Calculated properties

As2Te2Se (P21/c), temperature: 600, bands: hse06, carriers: electrons, doping: 19 by perturbation theory (r2SCAN) => electronic permittivity, as AMSET was given it 12.9
BaCu3LaSb4Th (P1, #1) by AMSET without the carriers' screening of phonons (r2SCAN's bands fitted to HSE06's, with spin-orbit coupling) => mobility of holes at 300 K by AMSET 160 cm²/(V s), peak power factor with holes at 300 K by AMSET 37.7 μW/(cm K²), Seebeck coefficient with 10¹⁹ holes per cm³ at 300 K by AMSET 319 μV/K, peak figure of merit with holes at 300 K for an assumed lattice 0.64, mobility of holes at 300 K by AMSET along the second-best axis 157 cm²/(V s), rate at which polar phonons scatter holes in the pure crystal at 300 K 17.6 per ps
AlAsO4 (Cmmm), temperature: 300 by r2SCAN => lattice thermal conductivity in its best direction at 300 K by the Boltzmann equation in r2SCAN 69.16 W/(m K), mean lattice thermal conductivity with one isotope of each element at 300 K by the Boltzmann equation in r2SCAN 49.06 W/(m K), share of the heat-carrying phonons' scattering that is by four-phonon collisions at 300 K by the Boltzmann equation in r2SCAN 3.3 %, free path beyond which half of the heat is carried at 300 K by the Boltzmann equation in r2SCAN 67.4 nm, lattice thermal conductivity along a at 300 K by the Boltzmann equation in r2SCAN 25.65 W/(m K), lattice thermal conductivity along b at 300 K by the Boltzmann equation in r2SCAN 52.09 W/(m K)
BiTi (P4/nmm, #129) by r2SCAN+D4 => bulk modulus 38 GPa
HfTaMo2C4 (R-3m) by r2SCAN => calculated band gap 0.0 eV
AgCuGa2Se4 (I-4, #82) by r2SCAN => lattice thermal conductivity in its best direction at 300 K by the Boltzmann equation in r2SCAN 2.23 W/(m K)
lanthanum stannate pyrochlore by r2SCAN => shear modulus 86 GPa, Young's modulus 220 GPa
P2S6Tb7 (Fm-3m, #225) by r2SCAN, from the optical spectrum => plasma energy of the free electrons 4.32 eV
CsCl-type ammonium chloride (P-43m, #215) by rev-vdW-DF2 => net moment 0.0 μB per atom
aluminum antimonide (F-43m, #216), temperature: 100 by r2SCAN+rVV10 => lattice thermal conductivity along c at 100 K by the Boltzmann equation in r2SCAN 226.29 W/(m K)
aluminum diboride (Cmcm, #63) by r2SCAN => shear modulus 112 GPa, Young's modulus 277 GPa [lab value: AlB2 (P6/mmm): Young's modulus 500 GPa (platelet)]
B2S3Si (Im-3, #204) by a learned potential, Reuss's bound at 300 K, on a structure that the potential relaxed and DFT didn't => Reuss bulk modulus at 300 K by a learned potential 30.2 GPa
(001)-oriented As4Th3 surface (Pnma, #62) by r2SCAN => surface energy 0.8 J/m²
N4Nb2Ti3 (P-3m1, #164), spin-orbit: if heavy by r2SCAN => resistivity at 300 K of a square wire 8 nm wide in r2SCAN, with any correction for spin-orbit coupling 41.9 μΩ cm
As10Co9Cs5Cu (I-4, #82) by r2SCAN => largest atomic moment 1.20 μB, magnetisation 0.00 T, size of the spin polarisation at Fermi level 0.00 %, lead of parallel spins over the best other order -15 meV per magnetic atom
V2Mo2O11 (P1) by r2SCAN+U => volume 13 Å³ per atom
AlO3Rh (C2/m, #12) by a fit to the RPA's screening (on r2SCAN's bands) => inverse range of the screening 1.44 Å⁻¹
Li2NiSn (F-43m, #216) by r2SCAN => energy of formation -0.3 eV per atom
SeTeW (P63mc, #186) by HSE06 => calculated band gap 1.3 eV
CNTa4 (C2/m, #12) by derived from Eliashberg theory (on r2SCAN's linear response, with PBEsol's spin-orbit correction) => depairing current density without defects 11 MA/cm²
Ag2InAlTe4 (I-4) by revTPSS => energy of formation -0.2 eV per atom
H2Ni3Se (I4/mmm, #139) by PBEsol => shear modulus 37 GPa, Young's modulus 93 GPa
ZnBeTe2 (Pna21) by r2SCAN => density 5.38 g/cm³, energy above competing phases 11 meV/atom, cohesive energy 2.96 eV/atom
θ-dinickel silicide by r2SCAN => rise of the highest Raman-active line for 1% of linear compression 19.9 cm⁻¹